DFT results

- CdZnSeTe [R3m]: r2SCAN E_form -0.67 eV per atom
- Ge₂Sb₄Si [P2₁/m, No. 11]: PBEsol E_form 0.31 eV per atom
- PtAgCu2 [P2]: MACE-MPA-0 (machine-learned potential) E_form -0.01 eV per atom
- Ba₂O₆TiZr [P4/mmm, No. 123]: PBEsol E_form -3.30 eV per atom
- AgAu₃Sn₄ [Pmma, No. 51]: MACE-MPA-0 (machine-learned potential) E_form -0.13 eV per atom
- BiCuS₂ [Amm2, No. 38]: PET-OMat-S (machine-learned potential) E_form -0.11 eV per atom; vs experiment: BiCuS2 (Pnma): formation enthalpy -138.2 kJ/mol (298 K, EMF)
- A-type scandium oxide: PBE E_form -3.41 eV per atom; vs experiment: Sc2O3 (Ia-3): formation enthalpy -1906.7 kJ/mol (298 K)
- Ru₂Si [Pnma, No. 62]: SevenNet-l3i5 (machine-learned potential) E_form -0.40 eV per atom